WHfS₄, nanosheet, cell parameters taken from WMoS₄ by HSE (remark: doubtful: this k-mesh is coarse for a metal) → electron work function 6.21 eV
MnFeP2Te6, sheet by GGA-PBE (remark: doubtful) → electron work function 4.50 eV
Zr₂WVSe₈, nanosheet by GGA-PBEsol → electron work function 5.10 eV
TiReS4, sheet, +1.5% biaxial strain in its plane by GGA-PBEsol → electron work function 5.86 eV
HfSeTe, sheet, -1% biaxial strain in its plane by GGA-PBE → electron work function 4.78 eV
In₂Sb₂Se₃Te₃, nanosheet by DFT-LDA (remark: doubtful) → electron work function 5.55 eV
Ga₂Se₂Te, nanosheet, cell parameters taken from Sb₂Se₂Te by DFT-LDA (remark: doubtful) → electron work function 6.09 eV
NbMoS₄, nanosheet by PW91 → electron work function 6.08 eV
VSnSe4, sheet by GGA-PBEsol → electron work function 5.41 eV
W₂NbS₅Se, nanosheet by DFT-LDA (remark: doubtful) → electron work function 5.81 eV
Re₃WS₄Se₄, nanosheet by MS2 (remark: doubtful) → electron work function 3.97 eV
LuNbS6, sheet, +1.5% uniaxial strain in its plane, at right angles to a shortest lattice vector by GGA-PBEsol → electron work function 5.86 eV
AsNbSe₄, nanosheet, cell parameters taken from AsNbS₄ by RPBE+SOC (remark: doubtful) → electron work function 4.90 eV
TiBr₃, nanosheet, ε_biax = +1.5% in plane by DFT-LDA → electron work function 5.01 eV
TiSnSe₂S₂, nanosheet, cell parameters taken from ZrSnSe₂S₂ by GGA-PBEsol (remark: doubtful) → electron work function 6.00 eV
VSeTe, sheet, +1.5% uniaxial strain in its plane, at right angles to a shortest lattice vector by GGA-PBE (remark: doubtful) → electron work function 5.22 eV
TaTe₂, nanosheet by GGA-PBEsol → electron work function 4.48 eV
WPI, sheet by GGA-PBE (remark: doubtful) → electron work function 3.09 eV
YCl, nanosheet, ε_biax = +1.2% in plane by rSCAN → electron work function 4.49 eV
NbMoSe₄, nanosheet by LDA+SOC → electron work function 5.76 eV
HfSnSe₂Te₂, nanosheet by GGA-PBEsol → electron work function 5.53 eV
HfTiMoS₆, nanosheet by HSE (remark: doubtful: this k-mesh is coarse for a metal) → electron work function 6.27 eV
Re₂S₃Se, nanosheet by GGA-PBE (remark: doubtful) → electron work function 4.67 eV
SnGeS₂TeSe, nanosheet by rSCAN → electron work function 5.40 eV
WS₂, nanosheet by GGA-PBE (remark: doubtful) → electron work function 5.61 eV
LaTe3, sheet, +1% biaxial strain in its plane by GGA-PBEsol → electron work function 5.27 eV
WVS4, sheet, +2.4% biaxial strain in its plane by GGA-PBEsol → electron work function 5.97 eV
AuP, sheet by GGA-PBEsol → electron work function 4.69 eV
HfNbS₄, nanosheet, ε_biax = -1% in plane by GGA-PBE → electron work function 5.43 eV
ReSSe, nanosheet by GGA-PBEsol → electron work function 4.44 eV
NbSe₂, nanosheet, uniaxial strain εyy = +1%, y in-plane and ⊥ shortest lattice vector by optB88-vdW → electron work function 5.71 eV
TaMoTe4, sheet by r2SCAN+rVV10 → electron work function 5.11 eV